We ran LDA on monoclinic In₁₀GaSn (space group C2) and found that its density of states within about 0.4 eV of the Fermi level is 0.471 states/eV per atom.
When trigonal Zr₈Mo₄CN₃ (space group P-3m1) is calculated with PBEsol, the density of states within about 0.4 eV of the Fermi level is 0.932 states/eV per atom.